Compound  Symmetry  System  Method  Remark  Result
adsorbed CH₃OH on Mo(111)  -  -  RPBE//rev-vdW-DF2  the same calculation in rev-vdW-DF2 missed its lab check on binding energies  harmonic Gibbs free energy of adsorption at 10 Pa and 200 °C 0.77 eV; harmonic Gibbs free energy of adsorption at 10 Pa and 300 °C 1.00 eV; harmonic Gibbs free energy of adsorption at 10 Pa and 400 °C 1.23 eV
zinc-blende SiGe  F-43m  Ga on Si's site next to a vacancy of Si, an ordered alloy, net spin 1 μB at charge 0 and 0 μB at charge -1  HISS  the same atoms are lower as another defect; the spin is unsure; may be a broken-symmetry spin state; one vibration describes it poorly; such barriers missed their lab check, and real ones can be far lower  ΔEb for e⁻ capture (Marcus), initial charge state 0 0.58 eV
polar orthorhombic (Pca21) ZrO2 with Y on 6.25% of the cation sites and compensating vacancies on 1.56% of the O sites  -  stress-free, one quasi-random Zr30Y2O63 cell, single domain, axis 1 the long one and 3 along the polarization as counted from fluorite  r2SCAN  not checked against measurements  piezoelectric coefficient e33 -1.31 C m⁻²; piezoelectric coefficient e31 -1.51 C m⁻²; piezoelectric coefficient e32 -1.75 C m⁻²; piezoelectric coefficient e15 -0.23 C m⁻²; piezoelectric coefficient e24 0.71 C m⁻²
one added water molecule (whole or as two hydroxyls) in amorphous In-Ga oxide (In:Ga = 2:1)  -  at a site beside a void where it rests at charge 0 as two hydroxyls, with O bonded to In at 2.16 Å, In at 2.20 Å, In at 2.46 Å, and O bonded to Ga at 2.07 Å, Ga at 2.09 Å, In at 2.38 Å  HSE06  a learned potential made the glass; not checked against measurements, and a related check on crystals missed; one site in one model  E(2 OH) − E(intact molecule) -0.80 eV
amorphous InGaZnO₄ with 6.9 OH groups/nm²  -  Cl atom (bonded to Zn of the surface; accepting an H bond from O) of reacted GaCl3 (split into Cl2Ga (on O) and Cl (on Zn)), adsorbed at an areal density of 0.86/nm²  r2SCAN+rVV10  one small patch, and a learned potential made the glass; the surface is metastable, as it has a lower form; other products may be lower  bond length between adsorbate Cl and surface Zn 2.28 Å; r(H···A) as hydrogen-bond acceptor from O–H 1.94 Å; z − z(top heavy atom of the adsorbate-free surface) -1.3 Å
amorphous In-Ga-Zn-O (In:Ga:Zn = 3:1:2)  -  H atom (neighbours Ga at 1.56 Å (which has 3 O), Zn at 2.13 Å (4 O); nearest O at 2.59 and 2.66 Å) at interstitial H (charge -1; as H on metal; nearest metals Ga at 1.6 Å, Zn at 2.1 Å, In at 3.1 Å, Zn at 3.2 Å and In at 3.3 Å)  r2SCAN  such values missed their lab check, which had only other elements; a learned potential made the glass; usually not the lowest form at this charge; includes a lasting rearrangement of the glass  electric quadrupole coupling constant C_Q of the ²H nucleus 0.072 MHz; asymmetry parameter η of the electric field gradient tensor 0.15
helium–thallium neutral-atom pair in isolation  -  positive sign corresponds to δ+ on Tl, lowest electronic state obtained  scalar-relativistic r2SCAN  -  electric dipole moment at an internuclear distance of 0.35 Å 0.00 D; electric dipole moment at an internuclear distance of 0.4 Å 0.02 D; electric dipole moment at an internuclear distance of 0.45 Å 0.02 D; electric dipole moment at an internuclear distance of 0.5 Å -0.03 D; electric dipole moment at an internuclear distance of 0.6 Å -0.25 D; electric dipole moment at an internuclear distance of 0.7 Å -1.80 D
aqueous oxidation of the Si-Si bond of SiH(OSiH3)2-SiH3 (a cluster model of silicon's native oxide) by H2O2  -  stepwise oxidation mechanism, 3 additional explicit waters, etchant concentration 1 mol/L  ωB97M-V/SMD//B3LYP-D4  this method missed its lab check  activation free energy at 25 °C (largest rise from the reactants or any earlier minimum) 107.0 kJ/mol; log₁₀(k_TST/s⁻¹) per bond (25 °C, [etchant] = 1 M) -5.9; log k2 (Eyring, per bond, k2 in M⁻¹ s⁻¹, 25 °C, infinite dilution) -5.9
gas-phase dissociation HfCl4(NCMe)⁻ → HfCl3(NCMe)⁻ + Cl  -  NCMe: acetonitrile  ωB97M-V//ωB97X-D3(BJ)  not checked against measurements  ΔE_diss(0 K) 4.30 eV
amorphous In-Ga mixed oxide with a molar In-to-Ga ratio of 3:1  -  In atom (bonded to 5 O; 2.63 Å from the defect) at an O vacancy holding one H (charge -1; as H on metal; the missing O was bonded to 3 In and 1 Ga; nearest metals Ga at 1.3 Å, In at 1.7 Å, In at 2.6 Å, In at 2.6 Å and In at 3.7 Å)  r2SCAN  not checked against measurements; a learned potential made the glass; metals trap two of the electrons, and in HSE06 such forms are almost never as stable as charge +1; without the cell's charged background, about 0.2 eV higher per unit of positive charge; with the core hole its sign may differ  In 1s XPS binding energy shift (initial-state approximation) referenced to the mean of all In sites in the defect-free film -0.07 eV; initial-state indium 1s core-electron binding energy minus that of the same atom without the defect -0.54 eV
single In atom on freestanding pristine monolayer 1H-MoS₂  -  at its adsorption site  r2SCAN+rVV10  -  net atomic charge of In from Bader analysis 0.74 e; minimum In–S separation 2.87 Å
the first transition state in the aqueous cleavage of the Si-O bond of SiH(OSiH3)2-OSiH3 (a cluster model of hydrogen silsesquioxane) by OH⁻  -  3 further explicit waters, etchant at 1 mol/L, associative path; at this point: Si-O forms and H transfer  ωB97M-V/SMD//B3LYP-D4  -  Wiberg bond index (WBI) for the Si-O bond to the departing group 0.71; IAO partial charge of the central Si 1.67 e; IAO charge on the leaving O -1.02 e; WBI(Si–O, forming) 0.06